Simulation summary

β-lead dioxide, Mg_Pb defect, on 1 of 8 sublattice sites
functional: r2SCAN+rVV10
net spin moment of the cell: 2 μB
largest spin moment on one atom: 0.284 μB

Ga2Al3N5 (space group I-4m2, No. 119), Pb_Al defect (site 1 of 2), on 1 of 15 sublattice sites
functional: r2SCAN+rVV10
net spin moment of the cell: 1 μB
largest spin moment on one atom: 0.170 μB

silver tricyanomethanide (space group Ima2, No. 46), B_C defect (site 3 of 3), on 1 of 32 sublattice sites
functional: r2SCAN+D3(BJ)
net spin moment of the cell: 1 μB
largest spin moment on one atom: 0.196 μB

In3AsS3 (space group P1, No. 1), Sn_As defect, on 1 of 4 sublattice sites
functional: DFT-r2SCAN
remark: doubtful: the moment doesn't fit the electron count, so bands are partly filled on this k-mesh
net spin moment of the cell: 0.667 μB
largest spin moment on one atom: 0.112 μB

2H-ScCuO2 (space group P63/mmc), Sr substituting for Sc, 1 in 8
functional: DFT-r2SCAN
net spin moment of the cell: 1 μB
largest spin moment on one atom: 0.124 μB

In2GaAl3P6 (space group P3m1), Hf substituting for In (site 1 of 2), 1 in 6
functional: MS1
remark: doubtful: the moment doesn't fit the electron count, so bands are partly filled on this k-mesh
net spin moment of the cell: 0.504 μB
largest spin moment on one atom: 0.227 μB

Sc3IrO6 (space group R-3), neutral Ir vacancy (site 1 of 2), 40-atom cell
functional: DFT-r2SCAN
remark: doubtful: two programs disagree under PBEsol
net spin moment of the cell: 3 μB

zinc-blende indium antimonide (space group F-43m, No. 216), Nb_In defect, on 1 of 16 sublattice sites
functional: DFT-PBEsol
remark: doubtful: the moment doesn't fit the electron count, so bands are partly filled on this k-mesh
net spin moment of the cell: 1.75 μB
largest spin moment on one atom: 1.137 μB

AuInCr4S8 (space group F-43m), neutral Cr interstitial, 28-atom cell
functional: LAK
remark: doubtful: the moment doesn't fit the electron count, so bands are partly filled on this k-mesh
net spin moment of the cell: 29.2 μB
largest spin moment on one atom: 3.832 μB

HfZrTiS6, Cl_S defect (next to 2 Hf and 1 Zr) in a sheet, dopant: Cl, 5.56%
functional: DFT-r2SCAN
net spin moment of the cell: 1 μB
largest spin moment on one atom: 0.248 μB

Zn5SSe3Te (space group R3m), As substituting for S, 1 in 4
functional: DFT (LDA)
remark: doubtful
net spin moment of the cell: 0.193 μB
largest spin moment on one atom: 0.035 μB

GaB2P3 (space group Cm, No. 8), V_P^0 defect (site 1 of 6), calculated in a cell of 24 atoms
functional: PBEsol0
net spin moment of the cell: 1 μB
largest spin moment on one atom: 0.300 μB